With HSE06//r²SCAN+rVV10, we obtain for the reaction O(surface) + H2S(g) → S(surface) + H2O(g) on initially bare rutile SnO2(110), after replacing 3.1 O per nm² by S (periodic surface cell, 1.29 nm² in area) (remark: not checked against measurements; sensitive to the slab's thickness) a mean reaction energy (from zero up to this coverage) of -0.56 eV and a mean reaction energy (from 2.3 per nm² up to this coverage) of -0.18 eV.
With transition-state theory on PBEsol with r²SCAN+rVV10's prefactor, we obtain for Mg_1 on Nb(110) (remark: the same calculation in r2SCAN+rVV10 missed its lab check on barriers) a rate per path of hopping in the easiest direction (25 °C) of 4e+10 s⁻¹.
With r²SCAN, we obtain for an In atom (bonded to 5 O; 3.66 Å from the defect) at interstitial H (charge -1; as H on metal; nearest metals Zn at 1.7 Å, In at 1.9 Å, Zn at 2.9 Å, Zn at 3.3 Å and Zn at 3.4 Å) in a-InZnO (In:Zn = 1:1) (remark: such values missed their lab check, which had only other elements; a learned potential made the glass; usually not the lowest form at this charge; includes a lasting rearrangement of the glass) a quadrupole coupling C_Q of ¹¹⁵In of -203 MHz and a field-gradient asymmetry η of 0.80.
Calculations on a N_O-Hf_Zr pair in m-O2Zr (charge state +2, 3-fold coordinated O site, C1 symmetry) with PBEsol at r²SCAN's lattice yield a bond length N-O (at the defect) of 1.378 Å.
With r²SCAN+rVV10, we obtain for the ligand transfer Cl* + Ga(CH3)3 → CH3* + GaCl(CH3)2, which hands CH3 to a top Cu atom (originally bonded to 3 Cl) on CuCl(110) (1.60 nm² cell) (remark: other bonds change too; the product has a lower form; the whole slab distorted, so it may not be the real surface) a length of the new C-Cu bond in the product of 2.03 Å.
With LAK on r²SCAN geometries, we obtain for an O atom (bonded to 3 Ga; 4.00 Å from the defect) at an O vacancy with one H 3.9 Å away (charge +1; as H on metal; the missing O was bonded to 3 Ga; the metals nearest to the vacant site are Ga at 1.8 Å, Ga at 2.1 Å, Ga at 2.4 Å, Ga at 2.9 Å and Ga at 3.2 Å) in a-GaZnO (Ga:Zn = 5:1) (remark: such values missed their lab check; a learned potential made the glass) a quadrupole coupling C_Q of ¹⁷O of -4.54 MHz.
Calculations on the gas-phase formation of W(CH3)2F4 and Al(CH3)2F from W(CH3)F5 and Al(CH3)3 via ligand exchange with transition-state theory with Eckart tunneling on ωB97M-V//ωB97X-D3(BJ) (ωB97X-V for some structures) (remark: not checked against measurements; in ωB97M-V at 300 °C it's limited by collisions, so only an upper bound; overstated, as the saddle lies below the reactants) yield a log10 of the reaction probability per collision (100 °C, high-pressure limit) of 0.0, a log10 of the reaction probability per collision (200 °C, high-pressure limit) of 0.0, a log10 of the reaction probability per collision (300 °C, high-pressure limit) of 0.0 and a log10 of the reaction probability per collision (400 °C, high-pressure limit) of -0.2.
With r²SCAN on HSE06 geometries, we obtain for Sb on Ge's site next to a vacancy of Ge in rutile GeO2 (P42/mnm) (charge -2, spin 1/2, about C1 symmetry, nucleus: O with 2 Ge at 1.91 Å, with the most spin) a net spin on the atom (in its Voronoi cell) of 0.801 electrons.
With r²SCAN, we obtain for Si migration by the vacancy mechanism in Ni2Al3 (P-3m1) (on Al's site, paired with a vacancy of Al) a Bader charge of Si (at the transition state) of 0.44 e, a magnetic moment of Si (at the transition state) of 0 μB, a relaxation volume (at the transition state) of -4.0 Å³ and a shortest Si-Ni distance (at the transition state) of 2.13 Å.
With ωB97X-D3(BJ), we obtain for the gas-phase silylation Co(Me-amd)2 + SiH4 → Co(Me-amd)(SiH3) + HMe-amd (HMe-amd: N,N'-dimethylacetamidine, Me-amd: N,N'-dimethylacetamidinate) a Co-Si distance (new bond in the first product) of 2.41 Å, a Co-Si Mayer bond order (new bond in the first product) of 0.93, a Hirshfeld charge on the Co in the first product of 0.36 e, a H-N distance (new bond in the second product) of 1.00 Å and a H-N Mayer bond order (new bond in the second product) of 0.97.
Calculations on InGaZnO4 (R3m) with Ce on 11.1% of the In sites (1.4×10²¹ cm⁻³) (crystal with Ga and Zn in separate layers, periodic array of neutral dopants, at the undoped r2SCAN lattice, no spin-orbit coupling) with r²SCAN (remark: the same calculation in HSE06 missed its lab check; dopant states pin the Fermi level, so the carrier count is an estimate) yield a calculated change in the band gap on doping (between the host-like band edges) of 0.145 eV.
With r²SCAN molecular dynamics, we obtain for the recoil ejection of O from the surface of pristine Al(110) after an uptake of 6.7 O atoms nm⁻² (outermost surface O, 2-fold coordinated to Al, one run after a 10.56 eV kick straight out along the normal, lateral cell area 0.90 nm², 0 K) a greatest force pulling the O back of 6.89 eV/Å, a rise of the O at the greatest force of 0.62 Å, an angle of its flight from the normal (as the O comes clear) of 10 degrees, a kinetic energy of its lateral motion (as the O comes clear) of 0.04 eV, a kinetic energy of the slab (as the O comes clear) of 0.59 eV and a largest displacement in the slab (as the O comes clear) of 0.45 Å.
Calculations on the gas-phase oxygen transfer NbHCp2 + N2O → NbH(O)Cp2 + N2 with ωB97X-D3(BJ) yield a Nb-O distance (new bond in the first product) of 1.72 Å, a Nb-O Mayer bond order (new bond in the first product) of 2.11 and a Hirshfeld charge on the Nb in the first product of 0.64 e.
With rev-vdW-DF2, we obtain for the reaction Ir(MeCp)(cod)* + O* → Ir(cod)* + cyclo[C(CH3)(O)CHCHCHCH]* on Ir(111) precovered with 5.0 O per nm² (1.61 nm² cell, cod: 1,5-cyclooctadiene) (remark: this method missed its lab check on clean surfaces' barriers; the barrier may be too high, as the path starts above the reactants' lowest state; the path may rise further; only an estimate, as no saddle converged) an activation barrier from the separately adsorbed reactants of 2.36 eV.
Calculations on the F_O defect in bromellite (BeO) (total magnetic moment 0 μB for q = -1 and 1 μB for q = -2) with HSE (remark: one charge is never the lowest (negative U)) yield a transition level above valence band (-1/-2) of 9.39 eV and a transition level below conduction band (-1/-2) of 0.17 eV.
Calculations on Cu on Ga's site next to Ga on As's site in zinc-blende GaAs (F-43m) (charge -2) with r²SCAN (remark: such values missed their lab check; one k-point can split like atoms by about 0.3 eV) yield an initial-state As 3d binding-energy shift from the perfect crystal (mean over 3 atoms 2.9 Å from the defect's centre) of -0.73 eV and an initial-state As 3d binding-energy shift from the perfect crystal (mean over 3 atoms 5.1 Å from the defect's centre) of -0.40 eV.
With HSE, we obtain for a C_B-C_B pair in c-BN (charge +1, spin 1/2, about Cs symmetry, nucleus: C with 3 N at 1.45 Å, part of the defect and with the most spin) a principal ¹³C hyperfine value (smallest in size) of 142 MHz, a principal ¹³C hyperfine value (middle in size) of 142 MHz, a principal ¹³C hyperfine value (largest in size) of 377 MHz and a core-polarization part of the isotropic ¹³C hyperfine coupling of -95.2 MHz.
Calculations on Sn on Ga's site next to interstitial H in wurtzite GaN (P63mc) (charge +1, spin 1/2, about Cs symmetry, nucleus: N with 3 Ga at 1.95 to 1.96 Å and 1 Sn at 2.07 Å, 2.07 Å from the atom with the most spin, mean of 2 alike) with HSE (remark: this charge is never the stable one) yield a net p spin on the atom (in its PAW sphere) of 0.066 electrons.
Calculations on the reaction Ti(N(CH3)2)2Cl2* → Ti(CH3NCH2)(N(CH3)2)Cl2* + H* on Al-terminated Al3Ti(110) precovered with 8.6 Cl per nm² (slab area 1.4 × 10⁻¹⁴ cm² per cell) with r²SCAN+rVV10//rev-vdW-DF2 (remark: the same calculation in rev-vdW-DF2 missed its lab check on clean surfaces' barriers; the surface itself rearranges; may include a further rebuilding of the surface; the layer is metastable; it binds differently on the clean surface) yield an energy of the transition state less that on the clean surface, both relative to the gas of 1.34 eV.
Calculations on the gas-phase dissociative ionization e⁻ + Ta(NtBu)(OH) → Ta(OH) + NtBu⁺ (rearranged) + 2 e⁻ with CCSD(T)//ωB97X-D3(BJ) (remark: not checked against measurements; spin-contaminated) yield a thermochemical threshold energy at 0 K of 12.39 eV.
Calculations on gaseous InH3(CO) (name: carbonyltrihydridoindium) with binary-encounter-Bethe (BEB) theory on G0W0 levels//ωB97X-D3(BJ) (remark: not checked against measurements) yield a total electron-impact ionization cross section at 12 eV of 0.503 Å², a total electron-impact ionization cross section at 15 eV of 1.51 Å², a total electron-impact ionization cross section at 20 eV of 3.17 Å², a total electron-impact ionization cross section at 30 eV of 5.71 Å², a total electron-impact ionization cross section at 50 eV of 7.91 Å² and a total electron-impact ionization cross section at 70 eV of 8.45 Å².
Calculations on the recoil ejection of S from the surface of bare zinc-blende ZnS(110) (outward normal impulse on the sulfur atom, bound to the surface via 4 zinc neighbors and recessed 2.05 Å from the highest atom, recoil energy 10.14 eV, one trajectory in a 1.22 nm² cell at 0 K) with r²SCAN molecular dynamics yield a rise of the S (at 72.05 fs) of 3.57 Å, a rise of the S (at 85.91 fs) of 4.02 Å, a rise of the S (at 103.64 fs) of 4.55 Å, a rise of the S (at 122.66 fs) of 5.08 Å, a rise of the S (at 139.52 fs) of 5.51 Å and a rise of the S (at 160.83 fs) of 6.01 Å.
With B3LYP-D4/C-PCM, we obtain for the fourth transition state in the aqueous cleavage of the Si-N bond of SiF3-N(CH3)SiH3 (a cluster model of SiCN) by HF2⁻ (3 further explicit waters, etchant at 1 mol/L, associative path; at this point: Si-N breaks and H transfer) a Si-N distance (bond to the leaving group) of 3.134 Å and a magnitude of the imaginary frequency of 66 cm-1.
Calculations on an O atom (neighbours Ga at 1.83 Å (which has 4 O), Ga at 1.92 Å (5 O), In at 2.40 Å (6 O)) in amorphous In-Ga-Zn oxide (In:Ga:Zn = 2:3:1) (defect-free, quenched sample 4, 1 eV broadening, energy scale calibrated to ZnO's measured peak) with r²SCAN with half a core hole (remark: such values missed their lab check; a learned potential made the glass) yield an onset of the O K-edge absorption (where the cross-section reaches 0.25 Mb) of 532.01 eV, a centroid of the O K-edge absorption (over 528 to 548 eV) of 538.90 eV, a peak energy of the O K-edge absorption (1st of 4 peaks) of 534.3 eV, a peak energy of the O K-edge absorption (2nd of 4 peaks) of 537.5 eV, a peak energy of the O K-edge absorption (3rd of 4 peaks) of 540.4 eV and a peak energy of the O K-edge absorption (4th of 4 peaks) of 546.4 eV.